- SrZnSbF (space group P4/nmm), electrons: r2SCAN + spin-orbit coupling (remark: The undoped crystal's own electrons and holes change the coefficient by 10 μV/K or more up to 10¹⁹ per cm³ at 300 K, up to 10¹⁹ at 600 K and up to 10²⁰ at 900 K, and the second set's often at heavier doping and lower temperature too. Those values hang on the gap, and on giving electrons and holes the same relaxation time. r2SCAN usually makes a gap too narrow. HSE06 gives these bands a gap of 0.35 eV) thermoelectric power (TEP) at 600 K with doping of 1e+18 per cubic centimetre -35 μV/K, thermoelectric power (TEP) at 600 K with doping of 1e+19 per cubic centimetre -50 μV/K, thermoelectric power (TEP) at 600 K with doping of 1e+20 per cubic centimetre -69 μV/K
- BaPt2 (space group Fd-3m): r²SCAN energy below which phonons contribute half of the electrical resistivity at 77 K 9.7 meV
- scandium zinc nitride (Sc3ZnN) (space group Pm-3m, #221): r²SCAN scattering efficiency per unit path length and solid angle of the strongest Raman peak 0 ×10⁻⁹ per cm per sr, Raman scattering efficiency integrated over the whole spectrum 0 ×10⁻⁹ per cm per sr
- manganese vanadium oxide (Mn2VO5) (space group C2/c, #15), at 300 K: r2SCAN+U lattice contribution to the thermal conductivity along a within one grain of size 100 nm 4.1 W m-1 K-1, lattice thermal conductivity along the b axis within a single 100 nm grain 2.7 W m-1 K-1, κL ∥ c (within one 100 nm grain) 2.7 W m-1 K-1
- Ba(ClO4)2·3H2O (space group P63/m): r²SCAN (remark: without LO-TO splitting) highest-frequency Γ mode without LO–TO splitting 3774 cm-1
- bismuth magnesium oxide (BiMgO3) (space group Pnma, #62), conduction electrons: r2SCAN + spin-orbit coupling (remark: The undoped crystal's own electrons and holes change the coefficient by 10 μV/K or more up to 10²¹ per cm³ at 300 K, up to 10²¹ at 600 K and up to 10²¹ at 900 K, and the second set's often at heavier doping and lower temperature too. Those values, of which some even have their sign reversed, hang on the overlap, and on giving electrons and holes the same relaxation time. r2SCAN can close a real gap. HSE06 gives these bands no gap) thermoelectric power (TEP) at 600 K with doping of 1e+18 per cubic centimetre 0 μV/K, thermoelectric power (TEP) at 600 K with doping of 1e+19 per cubic centimetre -1 μV/K, thermoelectric power (TEP) at 600 K with doping of 1e+20 per cubic centimetre -3 μV/K, thermoelectric power (TEP) at 600 K with doping of 1e+21 per cubic centimetre -21 μV/K
- Br1 Cu1 Te2 (space group P2_1/c, #14), free holes: r2SCAN + spin-orbit coupling (remark: The undoped crystal's own electrons and holes change the coefficient by 10 μV/K or more up to 10¹⁸ per cm³ at 600 K and up to 10²⁰ at 900 K, and the second set's often at heavier doping and lower temperature too. Those values, of which some even have their sign reversed, hang on the gap, and on giving electrons and holes the same relaxation time. r2SCAN usually makes a gap too narrow. HSE06 gives these bands a gap of 1.25 eV) largest ratio of power factor to scattering time at 300 K 16 ×10¹⁰ W/(m K² s), largest ratio of power factor to scattering time at 600 K 21 ×10¹⁰ W/(m K² s), largest ratio of power factor to scattering time at 900 K 22 ×10¹⁰ W/(m K² s)
- GeSi (space group P-3m1), at 300 K: r²SCAN force from third-order IFCs as % of that from second-order IFCs at classical thermal displacements 14, Γ_4ph as a percentage of Γ_total for heat-carrying phonons 7, coherences' conductivity κC as a percentage of total lattice thermal conductivity 0.00
- lanthanum gallium nitride (La2GaN3) (space group C2/c, #15): r²SCAN ε∞ 7.66, ionic dielectric constant ε_ion 30.2, optical refractive index 2.77, birefringence 0.155, reflectivity below the band gap 0.220, high-frequency polarizability α∞ 15.4 Å³ per formula unit
- MgNiFe4O8 (space group C2/m): r2SCAN+U RMS atomic displacement (Mg, a axis, 298 K) 0.074 angstrom, root-mean-square displacement of magnesium atoms along b at 298 K 0.071 angstrom, √⟨u_c²⟩ of Mg at 298 K 0.068 angstrom, RMS atomic displacement (Ni, a axis, 298 K) 0.060 angstrom, root-mean-square displacement of nickel atoms along b at 298 K 0.065 angstrom, √⟨u_c²⟩ of Ni at 298 K 0.062 angstrom
- sodium metaphosphate (space group P-1, #2), at 300 K: r²SCAN cutoff frequency for 50% of the phonon heat transport in 100 nm grains 80 cm-1, cutoff frequency for 90% of the phonon heat transport in 100 nm grains 669 cm-1
- Ba1 Fe2 O8 P2 (space group P1, #1), at 300 K: r2SCAN+U κph 2.9 W m-1 K-1, phonon thermal conductivity of the isotopically pure crystal 2.9 W m-1 K-1, lattice thermal conductivity of a polycrystal with 100 nm grains 2.4 W m-1 K-1, lattice thermal diffusivity 1.3 mm²/s, heat capacity at constant volume (Cv) 2.32 MJ/(m³ K), anharmonic phonon line width in % of frequency (heat-capacity-weighted average) 2.5
- As1 Bi1 Co1 O5 (space group P-1, #2), at 300 K: r2SCAN+U force from third-order IFCs as % of that from second-order IFCs at classical thermal displacements 16, Γ_4ph as a percentage of Γ_total for heat-carrying phonons 7, coherences' conductivity κC as a percentage of total lattice thermal conductivity 8
- magnesium manganese telluride (Mg3MnTe4) (space group P-4m2, #115): r2SCAN+rVV10 NN Mn–Te separation 2.73 angstrom, NN Mg–Te separation 2.78 angstrom
- barium chromium tungsten oxide (Ba2CrWO6) (space group I4/mmm, #139): r2SCAN+U (remark: without LO-TO splitting) highest-frequency Γ mode without LO–TO splitting 804 cm-1
- SrTc2O8 (space group R-3): r²SCAN cv at 298 K 0.493 J/(g K)